Calculated properties

The Li_Ag defect in AgAl7 [Fm-3m] (on 1 of 4 sublattice sites) was studied in WC (remark: doubtful: it includes the strain energy of another functional's geometry), where its substitution energy equals -0.18 eV.
Within r2SCAN+SOC, the Sc_Ca defect in CaAl4 [I4/mmm] (on 1 of 9 sublattice sites) is found to have a substitution energy of 0.95 eV.
Within GGA-PBEsol, the I_Te defect (5-fold site) in Ge2SbTe4 [P-1] (on 1 of 20 sublattice sites) is found to have a substitution energy of -0.58 eV.
The Cd_Ni defect in InNiO3 [R3c] (on 1 of 8 sublattice sites) was studied in vdW-DF2 (remark: doubtful: it includes the strain energy of another functional's geometry), where its substitution energy equals -0.15 eV.
The Al_Ga defect (5-fold site) in SrPtCuGa2 [Cmme] (on 1 of 12 sublattice sites) was studied in BEEF-vdW (remark: doubtful: it includes the strain energy of another functional's geometry), where its substitution energy equals 0.08 eV.
The Ti_V defect (site 2 of 3) in V2Se3 [Cm] (on 1 of 12 sublattice sites) was studied in r2SCAN+rVV10 (remark: doubtful: the cells may be in different spin or electronic states, so their differences needn't come from the stated change), where its substitution energy equals -5.55 eV.
The Nb_V defect (next to 8 V) in V7Ru [Im-3m] (on 1 of 28 sublattice sites) was studied in MACE-MPA-0 (machine-learned potential), where its substitution energy equals 0.29 eV.
Within r2SCAN+rVV10, Zn substituting for B (site 1 of 2) in InAl3B2As6 [P1] (1 in 8) (remark: doubtful: it includes the strain energy of another functional's geometry) is found to have a substitution energy of -1.92 eV.
Within HSE, the Li_Zn defect in PbZn3S4 [P-43m] (on 1 of 12 sublattice sites) is found to have a substitution energy of -0.55 eV.
Within r²SCAN, the Nb_In defect in hexagonal InN (on 1 of 18 sublattice sites) is found to have a substitution energy of -1.36 eV.
The W_Cu defect in GeCu2O4 [Fddd] (on 1 of 8 sublattice sites) was studied in GGA-PBEsol, where its substitution energy equals -2.48 eV.
Within HSE, the Ga_Al defect (13-fold site) in Ti6Ir7Al16 [Fm-3m] (on 1 of 16 sublattice sites) is found to have a substitution energy of 0.62 eV.
The Re_Ta defect in Ta2GaC MAX phase [P63/mmc] (on 1 of 16 sublattice sites) was studied in LDA (remark: doubtful: it includes the strain energy of another functional's geometry), where its substitution energy equals 1.69 eV.
The Au_Cu defect in NbPtCu4 [F-43m] (on 1 of 16 sublattice sites) was studied in BLYP (remark: doubtful: it includes the strain energy of another functional's geometry), where its substitution energy equals 0.49 eV.
The B_C defect (next to 1 Al and 3 W) in WAlC2 [P3m1] (on 1 of 18 sublattice sites) was studied in GGA-PBEsol, where its substitution energy equals 0.54 eV.
Within HSE, the Ru_Sc defect in thortveitite (Sc2Si2O7) (on 1 of 8 sublattice sites) is found to have a substitution energy of 8.26 eV.
The Rh_Co defect in AgCoF4 [P2/m] (on 1 of 4 sublattice sites) was studied in r²SCAN (remark: doubtful: it includes the strain energy of another functional's geometry), where its substitution energy equals 1.62 eV.
The Ge_Pt defect (site 1 of 2) in D0c Pt3Al (on 1 of 24 sublattice sites) was studied in r²SCAN, where its substitution energy equals 0.16 eV.
Within r²SCAN, the O_N defect in Ti6N [P-31m] (on 1 of 4 sublattice sites) is found to have a substitution energy of -1.91 eV.
The Sb_Fe defect (15-fold site) in Fe5Si3 [P63/mcm] (on 1 of 20 sublattice sites) was studied in r2SCAN+rVV10, where its substitution energy equals 2.94 eV.
Within r2SCAN+rVV10, the Ca_Mg defect (13-fold site) in Mg5Pd2Cu [Pbam] (on 1 of 20 sublattice sites) is found to have a substitution energy of 0.49 eV.
Within AM05, Se substituting for Sb (next to 4 Ga) in GaAlAsSb [P3m1] (1 in 9) (remark: doubtful: it includes the strain energy of another functional's geometry) is found to have a substitution energy of -0.13 eV.
Within MACE-MPA-0 (machine-learned potential), the Pb_Ga defect (site 1 of 2) in Zn3Ga2Ge3N8 [Cmm2] (on 1 of 4 sublattice sites) is found to have a substitution energy of 2.65 eV.
Te substituting for S (site 1 of 4) in 6R-TaS2 [R3m] (1 in 16) was studied in rVV10 (remark: doubtful: the cells may differ in a second way, such as a distortion that only some of them made, so their differences needn't come from the stated change), where its substitution energy equals 1.44 eV.
The Hf_Zr defect in Zr2Pd9Ga [P4/mmm] (on 1 of 4 sublattice sites) was studied in r²SCAN, where its substitution energy equals -0.13 eV.
The Br_Te defect in ZnSb2Te [R3m] (on 1 of 7 sublattice sites) was studied in r2SCAN+D4, where its substitution energy equals -0.27 eV.
Within r2SCAN+SOC, the Ir_Cu defect in CuBC4N4 [P-43m] (on 1 of 4 sublattice sites) is found to have a substitution energy of 1.91 eV.
Within optB88-vdW, the Cu_Ni defect in MnNiN2 [I-42d] (on 1 of 8 sublattice sites) (remark: doubtful: it includes the strain energy of another functional's geometry) is found to have a substitution energy of 0.66 eV.
Within r2SCAN+D3(BJ), the Bi_Sn defect (next to 3 S and 3 Se) in Sn3PtS4Se4 [Pm] (on 1 of 6 sublattice sites) is found to have a substitution energy of 1.47 eV.
The Lu_Np defect in NpCuPO [P4/nmm] (on 1 of 8 sublattice sites) was studied in r²SCAN, where its substitution energy equals -1.75 eV.
Within PET-OMat-S (machine-learned potential), the Hg_In defect in InGaP2 [R-3m] (on 1 of 8 sublattice sites) is found to have a substitution energy of 0.79 eV.
Mn substituting for Mg (site 1 of 3) in Ca6Mg5Al [C2/m] (1 in 10) was studied in LDA (remark: doubtful: it includes the strain energy of another functional's geometry), where its substitution energy equals 2.20 eV.